AgZn2GaSe4 (I-4); r2SCAN; magnetic moment 0.0 μB/atom
GaY6Si2 (No. 189); PBEsol; magnetic moment 0.0 μB/atom
FeZnLa2O6 (No. 12); r2SCAN; magnetic moment 0.0 μB/atom
Sr2(CN2)F2 (P-3m1); HSE06; magnetic moment 0.0 μB/atom
HoPt2Si (Pnma); r2SCAN (remark: 4f moments left out); magnetic moment 0.0 μB/atom
Pb5Mg2BaK2 (No. 71); r2SCAN; magnetic moment 0.0 μB/atom
AgPS (No. 62); r2SCAN+rVV10; magnetic moment 0.0 μB/atom
CsSrP (P4/nmm); r2SCAN; magnetic moment 0.0 μB/atom
Ti4O7 (No. 2); r2SCAN; magnetic moment 0.0 μB/atom
Sb3SiSe6 (R3); r2SCAN; magnetic moment 0.0 μB/atom
In5Bi3S12 (No. 2); HSE06; magnetic moment 0.0 μB/atom
Sn2Mg5Ba (No. 123); r2SCAN; magnetic moment 0.0 μB/atom
AlTe (R3m); r2SCAN+D4; magnetic moment 0.0 μB/atom
Ti3GeO8 (No. 10); r2SCANh; magnetic moment 0.0 μB/atom
In2SbAs (P-4m2); r2SCAN+rVV10; magnetic moment 0.0 μB/atom
Tm2TeO6 (No. 136); r2SCAN (remark: 4f moments left out); magnetic moment 0.0 μB/atom
Ti4HfSe10 (No. 164); r2SCAN+D4; magnetic moment 0.0 μB/atom
MnTb2C4 (No. 72); r2SCAN (remark: 4f moments left out); magnetic moment 0.0 μB/atom
Be3ZnTe4 (No. 160); r2SCAN; magnetic moment 0.0 μB/atom
Th3Y (No. 221); r2SCAN+rVV10; magnetic moment 0.0 μB/atom
Sc2CoGeSi (C2/m); r2SCAN (remark: the magnetic order is undecided); magnetic moment 0.0 μB/atom
ZrY (No. 57); PBEsol; magnetic moment 0.0 μB/atom
HfCu3Te4 (No. 215); r2SCAN+rVV10; magnetic moment 0.0 μB/atom
PdScGe (No. 189); r2SCAN+rVV10; magnetic moment 0.0 μB/atom
GdVO3 (Pnma); r2SCAN; magnetic moment 1.0 μB/atom
ScYO3 (No. 73); PBE0; magnetic moment 0.0 μB/atom
Ru3Sr2O10 (No. 5); r2SCAN; magnetic moment 0.0 μB/atom
Sc4YSe6 (No. 63); r2SCAN; magnetic moment 0.0 μB/atom
Li4CrCl6F (F-43m); r2SCAN+U; magnetic moment 0.0 μB/atom
Zn17La2 (No. 166); r2SCAN; magnetic moment 0.0 μB/atom
PbHgLa (No. 194); r2SCAN; magnetic moment 0.0 μB/atom
hexagonal AlPdY; r2SCAN; magnetic moment 0.0 μB/atom